r2SCAN run on orthorhombic Al5Sb3Te3 (Pmm2), neutral antimony vacancy (site 2 of 2), 44-atom supercell, elemental reference states finished: defect formation energy = 3.9 eV
r2SCAN run on Hg6S2Se3Te (P-4m2), neutral Hg vacancy (site 2 of 3), 24-atom cell, from the pure elements finished: defect formation energy = 0.9 eV
LDA run on orthorhombic RuWO4 (Cmmm), neutral antisite ruthenium on the tungsten sublattice, 24-atom supercell, elemental reference states (remark: doubtful: it includes the strain energy of another functional's geometry) finished: defect formation energy = 2.7 eV
HSE06 run on BaMg4Ge3 (P4/mmm), neutral Ge interstitial, 32-atom cell, from the pure elements (remark: doubtful: it includes the strain energy of another functional's geometry) finished: defect formation energy = 1.5 eV
r2SCAN+SOC run on MgZn2Se2Te (P3m1), neutral Te vacancy (next to 3 Mg and 1 Zn), 48-atom cell, from the pure elements (remark: doubtful: it includes the strain energy of another functional's geometry) finished: defect formation energy = 3.1 eV
rev-vdW-DF2 run on monoclinic HgCd4S3Te2 (Cm), neutral antisite mercury on the tellurium sublattice (next to 2 Cd and 2 Hg), 30-atom supercell, elemental reference states (remark: doubtful: it includes the strain energy of another functional's geometry) finished: defect formation energy = 1.3 eV
r2SCAN+SOC run on monoclinic Ti3Zr2HfN6 (P2/m), neutral carbon interstitial, 24-atom supercell, elemental reference states (remark: doubtful: it includes the strain energy of another functional's geometry) finished: defect formation energy = 3.4 eV
r2SCAN run on tetragonal AlPd3 (P4/mbm), neutral antisite aluminum on the palladium sublattice (12-fold site), supercell size: 32 atoms, chemical potential limit: Pd-rich finished: defect formation energy = 1.5 eV
PBEsol run on trigonal TiHf2CN2 (P-3m1), neutral hafnium vacancy, 24-atom supercell, elemental reference states finished: defect formation energy = 5.9 eV
LDA run on SnInSe3, neutral tin vacancy in a sheet, 30-atom supercell, elemental reference states (remark: doubtful: it includes the strain energy of another functional's geometry) finished: defect formation energy = 1.5 eV
LDA run on monoclinic Al3Ga2BAs6 (Pm), neutral aluminum vacancy (site 2 of 3), 24-atom supercell, elemental reference states (remark: doubtful: it includes the strain energy of another functional's geometry) finished: defect formation energy = 3.4 eV
PBEsol run on rhombohedral Al3AuSc2 (R-3m), neutral carbon interstitial, 24-atom supercell, elemental reference states finished: defect formation energy = 1.4 eV
r2SCAN run on tetragonal Nb2TaSi2 (P4/mbm), neutral tantalum vacancy, 30-atom supercell, elemental reference states finished: defect formation energy = 2.2 eV
mBEEF run on monoclinic BiTl2YS4 (P2/m), neutral antisite bismuth on the thallium sublattice (site 1 of 2), 32-atom supercell, elemental reference states (remark: doubtful: it includes the strain energy of another functional's geometry) finished: defect formation energy = 2.3 eV
SOGGA run on orthorhombic Ge2Si3C3 (Amm2), neutral carbon vacancy (site 1 of 2), 32-atom supercell, elemental reference states (remark: doubtful: it includes the strain energy of another functional's geometry) finished: defect formation energy = -1.5 eV
PET-OMat-S (machine-learned potential) run on tetragonal In3AgAs2S2 (P-4m2), neutral indium vacancy (next to 2 As and 2 S), 32-atom supercell, elemental reference states finished: defect formation energy = 3.4 eV